Compound; Case; Theory; Remark; Result
R-type 2L-WSe2 in a sliding-induced stacking transition from AbA BcB to AbA CaC; biaxially strained by -4%, stacking written from the bottom layer up, anion sites capitalized; LDA; not checked against measurements; "lattice constant (fixed at the monolayer value under this strain) 3.122 Å; change in the electrostatic potential step (top vacuum minus bottom vacuum) 91.1 mV; switchable 2D polarisation (half the magnitude of the change in vertical dipole per unit area) 0.403 pC/m; energy barrier for interlayer sliding 14.90 meV per unit cell; lateral sliding barrier divided by the in-plane cell area 1.765 meV Å⁻²; maximum interfacial shear stress between the sliding layers 499 MPa"
3-layer stack of InSe in AbbA BccB CbbC stacking; stacking written from the bottom layer up, anion sites capitalized; LDA; not checked against measurements; "cell parameter a (kept at the isolated-layer value) 3.951 Å; ΔV (top vacuum − bottom vacuum) -14.4 mV; vertical 2D polarization (up is positive) -0.128 pC/m"
an 8-layer stack of MoS2 in AbA BcB CaC AbA BcB CaC AbA BcB stacking; sites lettered from the bottom, anions in capitals; rev-vdW-DF2; not checked against measurements; "cell parameter a (kept at the isolated-layer value) 3.163 Å; interlayer binding energy per van der Waals gap 22.67 meV Å⁻²; ΔV (top vacuum − bottom vacuum) -443.4 mV; vertical 2D polarization (up is positive) -3.926 pC/m"
an antiparallel bilayer of MgCl2 on H-MoTe2 sliding from AbA BaC to AbA CbA stacking; sites lettered from the bottom, anions in capitals, strained to a common lattice; LDA; not checked against measurements; "in-plane lattice parameter a 3.495 Å; change in the electrostatic potential step (top vacuum minus bottom vacuum) 14.6 mV; switchable 2D polarisation (half the magnitude of the change in vertical dipole per unit area) 0.065 pC/m; interlayer slip barrier from AbA BaC stacking 14.04 meV per unit cell; E_barrier/area for interlayer sliding from AbA BaC 1.327 meV Å⁻²; sliding barrier (out of AbA CbA stacking) 4.59 meV per unit cell"
monolayer Ga2S3 in the α-In2Se3 structure; biaxial strain ε = -2%, relaxation started from a polar configuration, tetrahedrally coordinated metal below and octahedrally coordinated metal above; r²SCAN; not checked against measurements; "in-plane lattice parameter a 3.536 Å; thickness measured from the bottom atomic plane to the top atomic plane 5.97 Å; height of the middle anion above the metals' mean 0.315 Å; vertical 2D polarization (up is positive) -14.46 pC/m; electrostatic potential difference (top vacuum minus bottom vacuum) -1.634 V; mean in-plane 2D stress (positive if tensile) -3.47 N/m"
AP-stacked bilayer HfS2 along the sliding path from AbC AcB to AbC BaC; out-of-plane pressure of 4 GPa, stacking labeled bottom to top, anions in uppercase; r2SCAN+rVV10; not checked against measurements; "cell parameter a (kept at the isolated-layer value) 3.627 Å; change in the electrostatic potential step (top vacuum minus bottom vacuum) -56.8 mV; switchable 2D polarisation (half the magnitude of the change in vertical dipole per unit area) 0.251 pC/m; energy barrier for interlayer sliding 33.40 meV per unit cell; lateral sliding barrier divided by the in-plane cell area 2.932 meV Å⁻²; maximum interfacial shear stress between the sliding layers 700 MPa"
parallel bilayer of ZrSe2 sliding from AbC AbC to AbC BcA stacking; stacking written from the bottom layer up, anion sites capitalized; r2SCAN+rVV10; -; cell parameter a (kept at the isolated-layer value) 3.791 Å
5-layer stack of BN in Ab Bc Ab Ba Ab stacking; stacking written from the bottom layer up, anion sites capitalized; LDA; not checked against measurements; "cell parameter a (kept at the isolated-layer value) 2.489 Å; ΔV (top vacuum − bottom vacuum) 0.3 mV; vertical 2D polarization (up is positive) 0.003 pC/m"
3-layer stack of H-MoTe2 in AbA BcB AbA stacking; stacking written from the bottom layer up, anion sites capitalized; rev-vdW-DF2; not checked against measurements; "cell parameter a (kept at the isolated-layer value) 3.523 Å; interlayer binding energy per van der Waals gap 22.73 meV Å⁻²; ΔV (top vacuum − bottom vacuum) 0.0 mV; vertical 2D polarization (up is positive) 0.000 pC/m"
5-layer stack of WS2 in AbA BcB CbC BaB AcA stacking; stacking written from the bottom layer up, anion sites capitalized; optB86b-vdW; not checked against measurements; "cell parameter a (kept at the isolated-layer value) 3.168 Å; interlayer binding energy per van der Waals gap 25.18 meV Å⁻²; ΔV (top vacuum − bottom vacuum) -172.8 mV; vertical 2D polarization (up is positive) -1.530 pC/m"
antiparallel bilayer of HfS2 on H-MoTe2 sliding from AbA BaC to AbA CbA stacking; stacking sequence read from the bottom up, capital letters denote anions, lattice-matched by strain; rev-vdW-DF2; not checked against measurements; in-plane lattice parameter a 3.568 Å
AP-stacked bilayer PtSe2 along the sliding path from AbC AcB to AbC BaC; out-of-plane pressure of 1 GPa, stacking labeled bottom to top, anions in uppercase; rev-vdW-DF2; not checked against measurements; "cell parameter a (kept at the isolated-layer value) 3.713 Å; change in the electrostatic potential step (top vacuum minus bottom vacuum) -195.9 mV; switchable 2D polarisation (half the magnitude of the change in vertical dipole per unit area) 0.867 pC/m; monolayer C11^2D 71.7 N/m; monolayer C12^2D 19.9 N/m"